Calculated properties

When CaMg2Ni2 in I4/mmm is calculated with r2SCAN meta-GGA, the density of states at the Fermi energy is 0.46 per eV per atom.

When H3LaS3 in P63/m is calculated with r2SCAN meta-GGA, the number of 5d electrons per lanthanum atom in filled states is 1.7, the number of 4f electrons per lanthanum atom in filled states is 0.2, the occupied La 4f band center relative to the valence band maximum is -1.53 eV, the number of 1s electrons per hydrogen atom in filled states is 0.5, the occupied H 1s band center relative to the valence band maximum is -5.03 eV and the number of 3p electrons per sulfur atom in filled states is 4.6.

We ran r2SCAN meta-GGA on MgRhSn4 in I4/mcm and found that its reflectivity at 450 nm is 60 %, its reflectivity at 550 nm is 61 %, its reflectivity at 633 nm is 64 % and its reflectivity at 650 nm is 65 %.

We ran r2SCAN meta-GGA on V5MoCr4 in P4/mmm and found that its shortest V–Cr bond length is 2.55 Å and its shortest V–Mo bond length is 2.62 Å.

We ran r2SCAN meta-GGA on AuY2Zn in P4/mmm and found that its free-carrier plasma frequency is 3.97 eV, its root-mean-square Fermi velocity is 5.06 ×10⁵ m/s, its figure of merit ρ_0λ is 17.0 ×10⁻¹⁶ Ω m², its ω_p,min is 3.64 eV, its maximum plasma frequency is 4.57 eV and its resistivity–mean free path product along the best axis is 14.0 ×10⁻¹⁶ Ω m².

When CInSc2 in R-3m is calculated with r2SCAN meta-GGA, the ρλ figure of merit along the worst transport axis is 190 ×10⁻¹⁶ Ω m².

We ran r2SCAN meta-GGA on Ca2In in Pnma and found that its elastic stiffness C44 is 22.4 GPa, its elastic stiffness C55 is 10.5 GPa and its elastic stiffness C66 is 21.6 GPa.

When CuMg5Rh in Cmcm is calculated with r2SCAN meta-GGA, the number of 4d electrons per rhodium atom in filled states is 9.0, the centroid of the occupied Rh 4d PDOS (E_F = 0) is -2.08 eV, the number of 3d electrons per copper atom in filled states is 9.9 and the centroid of the occupied Cu 3d PDOS (E_F = 0) is -3.00 eV.

We ran r²SCAN+rVV10 on CdKPS4 in P21/m and found that its CBM effective mass is 0.86 m_0.

We ran HSE06 hybrid DFT on UHIBr in R3m and found that its calculated E_g^dir is 2.18 eV.

We ran r²SCAN+rVV10 on NbTe4V in P2/m and found that its elastic stiffness C44 is 10.6 GPa, its elastic stiffness C55 is 9.7 GPa, its elastic stiffness C66 is 31.1 GPa, its elastic stiffness C15 is -0.2 GPa, its elastic stiffness C25 is 0.6 GPa and its elastic stiffness C35 is -0.2 GPa.

When MgO6PoRa2 in Fm-3m is calculated with r2SCAN meta-GGA, the hull distance is 0.0 meV per atom, the atomisation energy per atom is 4.59 eV atom⁻¹, the calculated density is 8.69 g/cm^3 and the energy of formation including the spin-orbit interaction is -2.128 eV atom⁻¹.